Computed values

Q: What does DFT-HSE06 give for an O vacancy with added 2 H near the interface of orthorhombic Hf0.5Zr0.5O2(100) on amorphous SiO2 (0.6 Å into the amorphous SiO2 from interface 1) (remark: one site in one model; the passivant doesn't stay bonded at the defect; includes a wider rearrangement of the stack; this method missed its lab check)?
A: The Fermi energy, from the orthorhombic Hf0.5Zr0.5O2 VBM, at which charge states +4 and +2 are equally stable is 3.13 eV.